A Ga atom (bonded to 4 O; to 5 O without the defect; 2.55 Å from the defect) at an O vacancy (charge +2; the missing O was bonded to 2 Ga and 1 Zn; nearest metals Zn at 1.7 Å, Ga at 2.2 Å, Ga at 2.6 Å, Ga at 3.1 Å and Zn at 3.1 Å) in a-GaZnO (Ga:Zn = 2:1) was studied in r2SCAN (remark: such values missed their lab check; a learned potential made the glass; includes a lasting rearrangement of the glass), where its quadrupole interaction constant C_Q of the ⁷¹Ga nucleus equals 21.6 MHz and its electric-field-gradient (EFG) asymmetry η equals 0.27.
Within r2SCAN, a Ga atom (bonded to 5 O at 1.85 to 2.12 Å) in amorphous In-Ga oxide (In:Ga = 2:1) (defect-free, quenched sample 8) (remark: such values missed their lab check; a learned potential made the glass) is found to have a quadrupole interaction constant C_Q of the ⁷¹Ga nucleus of -6.7 MHz and an electric-field-gradient (EFG) asymmetry η of 0.54.
Within r2SCAN, a Ga atom (bonded to 5 O at 1.87 to 1.95 Å) in amorphous In-Ga-Zn oxide (In:Ga:Zn = 1:4:1) (defect-free, quenched sample 4) (remark: such values missed their lab check; a learned potential made the glass) is found to have a quadrupole interaction constant C_Q of the ⁷¹Ga nucleus of 23.3 MHz and an electric-field-gradient (EFG) asymmetry η of 0.27.
A Ga atom (bonded to 4 O; 3.90 Å from the defect) at interstitial H (charge -1; as H on metal; nearest metals Zn at 1.6 Å, Ga at 1.8 Å, Zn at 2.4 Å, Ga at 3.0 Å and Zn at 3.1 Å) in a-GaZnO (Ga:Zn = 1:1) was studied in HSE06 on r²SCAN geometries (remark: such values missed their lab check; a learned potential made the glass; usually not the lowest form at this charge), where its quadrupole interaction constant C_Q of the ⁷¹Ga nucleus equals 10.0 MHz.
Within HSE06 on r²SCAN geometries, a Ga atom (neighbours O at 1.90, 1.91, 1.97 and 2.05 Å; H at 1.57 Å; nearest metal Ga at 3.04 Å; 1.57 Å from the defect) at interstitial H (charge -1; as H on metal; nearest metals Ga at 1.6 Å, Ga at 2.5 Å, Ga at 3.0 Å, Ga at 3.2 Å and Ga at 3.3 Å) in glassy Ga$_{2}$O$_{3}$ (remark: such values missed their lab check; a learned potential made the glass; usually not the lowest form at this charge; includes a lasting rearrangement of the glass) is found to have a quadrupole interaction constant C_Q of the ⁷¹Ga nucleus of -21.5 MHz and an electric-field-gradient (EFG) asymmetry η of 0.18.
A Ga atom (bonded to 4 O; 3.00 Å from the defect) at an O vacancy holding one H (charge -1; as H on metal; the missing O was bonded to 1 In, 1 Ga and 1 Zn; nearest metals Zn at 1.7 Å, Ga at 1.9 Å, In at 2.6 Å, Ga at 3.0 Å and Ga at 3.4 Å) in a-In–Ga–Zn–O with cation ratio In:Ga:Zn = 1:2:1 was studied in LAK on r²SCAN geometries (remark: such values missed their lab check; a learned potential made the glass; it may ionize in a larger cell; metals trap two of the electrons, and in HSE06 such forms are almost never as stable as charge +1), where its quadrupole interaction constant C_Q of the ⁷¹Ga nucleus equals -19.0 MHz.
Within HSE06 on r²SCAN geometries, a Ga atom (bonded to 4 O; to 5 O without the defect; 1.87 Å from the defect) at an O vacancy (charge +2; the missing O was bonded to 3 Ga; nearest metals Ga at 1.9 Å, Ga at 2.2 Å, Ga at 2.8 Å, Ga at 3.0 Å and Ga at 3.3 Å) in amorphous In-Ga oxide (In:Ga = 1:5) (remark: such values missed their lab check; a learned potential made the glass; includes a lasting rearrangement of the glass) is found to have a quadrupole interaction constant C_Q of the ⁷¹Ga nucleus of -27.9 MHz.
A Ga atom (bonded to 4 O; 3.48 Å from the defect) at an O vacancy (charge 0; the missing O was bonded to 1 In and 2 Ga; nearest metals Ga at 1.6 Å, Ga at 1.6 Å, In at 2.3 Å, Ga at 3.5 Å and Ga at 3.8 Å) in amorphous In-Ga-Zn oxide (In:Ga:Zn = 2:3:1) was studied in r2SCAN (remark: such values missed their lab check; a learned potential made the glass), where its quadrupole interaction constant C_Q of the ⁷¹Ga nucleus equals 9.4 MHz and its electric-field-gradient (EFG) asymmetry η equals 0.41.
A Ga atom (bonded to 4 O; 3.56 Å from the defect) at interstitial H (charge +1; as a hydroxyl; nearest metals Ga at 2.6 Å, Ga at 2.6 Å, Ga at 2.7 Å, Ga at 3.1 Å and In at 3.3 Å) in a-InGaO (In:Ga = 1:2) was studied in HSE06 on r²SCAN geometries (remark: such values missed their lab check; a learned potential made the glass; includes a lasting rearrangement of the glass), where its quadrupole interaction constant C_Q of the ⁷¹Ga nucleus equals -13.1 MHz.
A Ga atom (bonded to 5 O; to 6 O without the defect; 3.87 Å from the defect) at an O vacancy holding two H (charge +2; as one H on metal and a hydroxyl; the missing O was bonded to 3 Ga; nearest metals Ga at 1.8 Å, Ga at 1.8 Å, Ga at 2.5 Å, Ga at 3.3 Å and Ga at 3.4 Å) in a-GaZnO (Ga:Zn = 5:1) was studied in LAK on r²SCAN geometries (remark: such values missed their lab check; a learned potential made the glass), where its quadrupole interaction constant C_Q of the ⁷¹Ga nucleus equals 25.8 MHz.
A Ga atom (bonded to 4 O; 3.44 Å from the defect) at interstitial H (charge -1; as H on metal; nearest metals Zn at 1.8 Å, In at 1.8 Å, In at 2.7 Å, Zn at 3.3 Å and Zn at 3.3 Å) in a-In–Ga–Zn–O with cation ratio In:Ga:Zn = 3:2:1 was studied in LAK on r²SCAN geometries (remark: such values missed their lab check; a learned potential made the glass; usually not the lowest form at this charge), where its quadrupole interaction constant C_Q of the ⁷¹Ga nucleus equals 22.2 MHz.
Within r2SCAN, a Ga atom (bonded to 4 O; 3.91 Å from the defect) at an O vacancy holding one H (charge -1; as H on metal; the missing O was bonded to 1 In and 2 Ga; nearest metals Ga at 1.6 Å, Ga at 1.6 Å, In at 2.3 Å, In at 3.4 Å and Ga at 3.6 Å) in amorphous In-Ga oxide (In:Ga = 1:1) (remark: such values missed their lab check; a learned potential made the glass; metals trap two of the electrons, and in HSE06 such forms are almost never as stable as charge +1) is found to have a quadrupole interaction constant C_Q of the ⁷¹Ga nucleus of 9.4 MHz and an electric-field-gradient (EFG) asymmetry η of 0.29.
Within HSE06 on r²SCAN geometries, a Ga atom (bonded to 4 O; 3.42 Å from the defect) at an O vacancy (charge +2; the missing O was bonded to 2 In and 1 Zn; nearest metals In at 2.3 Å, Zn at 2.6 Å, Zn at 2.8 Å, In at 2.9 Å and Zn at 3.2 Å) in amorphous In-Ga-Zn oxide (In:Ga:Zn = 2:1:2) (remark: such values missed their lab check; a learned potential made the glass) is found to have a quadrupole interaction constant C_Q of the ⁷¹Ga nucleus of 19.2 MHz.
A Ga atom (bonded to 4 O at 1.80 to 1.87 Å) in a-In–Ga–Zn–O with cation ratio In:Ga:Zn = 1:3:6 (defect-free, quenched sample 8) was studied in HSE06 on r²SCAN geometries (remark: such values missed their lab check; a learned potential made the glass), where its quadrupole interaction constant C_Q of the ⁷¹Ga nucleus equals 27.0 MHz.
Within r2SCAN, a Ga atom (bonded to 4 O at 1.77 to 1.91 Å) in a-GaZnO (Ga:Zn = 1:2) (defect-free, quenched sample 5) (remark: such values missed their lab check; a learned potential made the glass) is found to have a quadrupole interaction constant C_Q of the ⁷¹Ga nucleus of -21.1 MHz and an electric-field-gradient (EFG) asymmetry η of 0.85.
A Ga atom (bonded to 4 O; to 5 O without the defect; 2.46 Å from the defect) at an O vacancy with one H 4.3 Å away (charge +1; as H on metal; the missing O was bonded to 3 Ga and 1 Zn; the metals nearest to the vacant site are Ga at 2.1 Å, Zn at 2.2 Å, Ga at 2.4 Å, Ga at 2.5 Å and Ga at 3.1 Å) in InGaZnO$_{4}$ in a low-density amorphous state at 5.53 g/cm³ was studied in LAK on r²SCAN geometries (remark: such values missed their lab check; a learned potential made the glass; the structure isn't a minimum in HSE06), where its quadrupole interaction constant C_Q of the ⁷¹Ga nucleus equals 12.3 MHz.
A Ga atom (bonded to 4 O; 3.36 Å from the defect) at interstitial H (charge -1; as a hydroxyl; nearest metals Zn at 2.6 Å, Ga at 2.7 Å, In at 2.7 Å, In at 2.7 Å and Zn at 3.1 Å) in a-In–Ga–Zn–O with cation ratio In:Ga:Zn = 2:1:1 was studied in LAK on r²SCAN geometries (remark: such values missed their lab check; a learned potential made the glass; it may ionize in a larger cell; metals trap two of the electrons, and in HSE06 such forms are almost never as stable as charge +1), where its quadrupole interaction constant C_Q of the ⁷¹Ga nucleus equals 16.1 MHz.
Within LAK on r²SCAN geometries, a Ga atom (bonded to 4 O; 3.51 Å from the defect) at an O vacancy (charge +2; the missing O was bonded to 1 Ga and 3 Zn; nearest metals Zn at 2.1 Å, Zn at 2.3 Å, Ga at 2.9 Å, Zn at 2.9 Å and Zn at 3.4 Å) in a-In–Ga–Zn–O with cation ratio In:Ga:Zn = 1:1:2 (remark: such values missed their lab check; a learned potential made the glass) is found to have a quadrupole interaction constant C_Q of the ⁷¹Ga nucleus of 8.0 MHz.
A Ga atom (bonded to 4 O; 2.02 Å from the defect) at an O vacancy (charge +2; the missing O was bonded to 1 Ga and 3 Zn; nearest metals Ga at 2.0 Å, Zn at 2.1 Å, Zn at 2.6 Å, Zn at 2.7 Å and Ga at 3.2 Å) in a-GaZnO (Ga:Zn = 1:5) was studied in HSE06 on r²SCAN geometries (remark: such values missed their lab check; a learned potential made the glass), where its quadrupole interaction constant C_Q of the ⁷¹Ga nucleus equals 29.3 MHz.
A Ga atom (bonded to 5 O; 3.67 Å from the defect) at interstitial H (charge -1; as H on metal; nearest metals In at 1.8 Å, In at 2.3 Å, In at 2.7 Å, In at 3.0 Å and Ga at 3.2 Å) in amorphous In-Ga-Zn oxide (In:Ga:Zn = 3:1:1) was studied in HSE06 on r²SCAN geometries (remark: such values missed their lab check; a learned potential made the glass; usually not the lowest form at this charge), where its quadrupole interaction constant C_Q of the ⁷¹Ga nucleus equals 6.7 MHz.